| crystal | symmetry | case | method | result |
|---|---|---|---|---|
| FeCoPdAu | Pmmm | - | SevenNet-0 (machine-learned potential) | G_VRH 43.83 GPa; Young's modulus (Voigt–Reuss–Hill average) 120.5 GPa; νH 0.374; polycrystalline P-wave velocity 4.231 km/s; shear sound speed (polycrystalline) 1.896 km/s; θD^el 262.7 K |
| ScIrSi3 | I4mm | - | SevenNet-0 (machine-learned potential) | volume 16 Å³/atom |
| Ta2MoCo9 | R-3m | -1.6% uniaxial strain along [0001] | PBEsol | density of states within about 0.4 eV of the Fermi energy 0.965 states/eV per atom; energy difference ΔE with respect to the unstrained lattice 4.266 meV/atom; uniaxial stress (tension positive) -7.395 GPa |
| Ni2TiO5 | C2/c | - | PBE+U | maximum site-projected spin moment 1.470 Bohr magnetons |